Computed values

Within DFT (PBEsol), SnGe3S4 (space group No. 8) is found to have an average nearest-neighbor distance at the 6-coordinate S site of 2.733 angstrom.

Within DFT (PBEsol), S (space group C2/m) is found to have an average nearest-neighbor distance at the 6-coordinate S site of 2.582 angstrom.

Within DFT (PBEsol), PbCdS2 (space group Cm) is found to have an average nearest-neighbor distance at the 6-coordinate S site of 2.830 angstrom.

NaTlSb2S4 (space group No. 12) was studied in DFT (PBEsol), where its average nearest-neighbor distance at the 6-coordinate S site equals 2.885 angstrom.